DFT results

monoclinic GeSe [#11], carriers: electrons by HSE06 with spin-orbit coupling where it matters, at 300 K → conduction-band DOS effective mass from HSE06 0.23 m_e
rhombohedral Li3Ag3PbBr8 [#160] by r2SCAN+rVV10 → cell volume per atom 24.3 Å^3/atom
tetragonal LaIr2Si2 [#139] by r2SCAN → mass density 10.90 g/cm^3, energy relative to competing phases -87 meV/atom, cohesive energy per atom 6.63 eV per atom, density of states at the Fermi level 0.31 per eV per atom
hexagonal CeN [#186] by r2SCAN → E_f -1.52 eV per atom; vs measured: CeN (Fm-3m): formation enthalpy = -78.2 kcal/mol (298 K)